Calculated properties

dissociative ionization of gaseous SeCl(NCO) into Se(NCO) + Cl⁺ + 2 e⁻ by electron impact
functional: PBE0-D3(BJ)//ωB97X-D3(BJ)
remark: not checked against measurements
0 K thermochemical limit for the reaction: 15.49 eV

bare Ru(0001) slab, reaction RuO4 → RuO3* + O* at a full inhibitor layer of pyridine (bound by pyridine → pyridine*; 2.5 per nm²), A = 1.57 nm² per cell
functional: r2SCAN+rVV10
remark: an unconfirmed saddle; other bonds change too
transition-state Bader charge of the reacting O atom: -0.92 e

ZrF4 (β polymorph), (-111) surface, reaction Zr(acac)3* + F* → Zr vacancy + ZrF(acac)3(g) at a top Zr atom (originally bonded to 6 F), surface area of 1.80 nm² per cell
functional: r2SCAN+rVV10
remark: not checked against measurements
ΔE_des of the etch product: 2.85 eV

one Cr atom on free-standing monolayer 1H-WSe2 with two Se vacancies, one in each face and as close as they can be, where it lands
functional: r2SCAN+rVV10
remark: this method missed its lab check
atom-to-midplane distance of the sheet: 2.18 Å

AlMe3 adsorbed on fluorinated anatase TiO2(001), with 4.7 terminal F per nm², non-dissociative adsorption, θ = 0.78 nm⁻²
functional: r2SCAN+rVV10
remark: the real surface's reconstruction is left out; at best metastable, as a reacted form is lower in r2SCAN+rVV10
substrate deformation energy E_def,sub: 0.91 eV
deformation energy of the adsorbate: 0.73 eV
interaction energy of the strained adsorbate and surface in the distortion/interaction analysis: -3.12 eV
nonlocal dispersion contribution to the adsorption energy: -0.45 eV

polar dissociation of an isolated SnF4(NH3) molecule to SnF3(NH3)⁺ and F⁻ by electron impact
functional: PBE0-D3(BJ)//ωB97X-D3(BJ)
remark: not checked against measurements
0 K thermochemical limit for the reaction: 9.17 eV

amorphous In-Ga-Zn oxide (In:Ga:Zn = 4:2:3), In atom (neighbours O at 2.09, 2.11, 2.15, 2.17 and 2.23 Å; nearest metal Ga at 3.09 Å; 3.63 Å from the defect) at interstitial H (charge 0; as H on metal; nearest metals Zn at 1.7 Å, In at 2.4 Å, Zn at 3.0 Å, In at 3.2 Å and Zn at 3.2 Å)
functional: r²SCAN
remark: a learned potential made the glass; the structure isn't a minimum in HSE06; this form is never the stable one in HSE06
s-like net spin within the atom's PAW radius: -0.001 electrons
atomic p spin population (PAW sphere): -0.001 electrons
local d spin magnetization in the PAW sphere: 0.001 electrons

scandium monosilicide (ScSi) in No. 63, (021) surface, outer planes as cut: Si/Sc/Sc/Si at depths of 0.0/1.1/1.3/2.4 Å, axes: 4.0 × 9.9 × 3.7 Å
functional: RPBE//rev-vdW-DF2
remark: not checked against measurements
work function φ: 4.29 eV

H-ended Si(111), one H bonded to each top-layer Si atom, reaction Si-H* + HfCl4 → Si-HfCl3* + HCl (ligand exchange on a hydrogen-ended surface), A = 1.15 nm² per surface cell
functional: rev-vdW-DF2//r2SCAN+rVV10
remark: not checked against measurements
ΔE_ads before reaction (negative if bound): -0.35 eV
E_rxn (separated products vs. separated reactants): 1.40 eV
reaction energy to the adsorbed product state, referenced to the separated reactants, before desorption: 1.30 eV
energy cost of desorbing the gaseous product from the surface: 0.10 eV

amorphous indium gallium zinc oxide with an atomic ratio of In:Ga:Zn = 1:1:4, O atom (bonded to 1 Ga and 2 Zn; 3.26 Å from the defect) at an O vacancy holding two H (charge +2; as one H on metal and a hydroxyl; the missing O was bonded to 1 In and 3 Zn; nearest metals Zn at 1.9 Å, Zn at 2.0 Å, Zn at 2.4 Å, In at 2.6 Å and Ga at 3.1 Å)
functional: r²SCAN
remark: such values missed their lab check; a learned potential made the glass
oxygen-17 quadrupolar coupling C_Q: 4.71 MHz
EFG asymmetry parameter η: 0.63

gas-phase NH2⁺ formation via e⁻ + SnCl(NH2)3 → SnCl(NH2)2 + NH2⁺ + 2e⁻
functional: B2GP-PLYP-D3(BJ)//ωB97X-D3(BJ)
remark: not checked against measurements
0 K thermochemical limit for the reaction: 14.12 eV

SiGe (F-43m) with Ga replacing 1.56% of the Ge atoms (3.7×10²⁰ cm⁻³), ordered alloy, periodically repeated neutral dopants, lattice constants fixed at the undoped r2SCAN values, no SOC
functional: TASK on r2SCAN geometries
remark: not checked against measurements
valence band maximum relative to the Fermi level: 0.210 eV
energy difference between the conduction band edge and the Fermi level (Ec − EF): 1.275 eV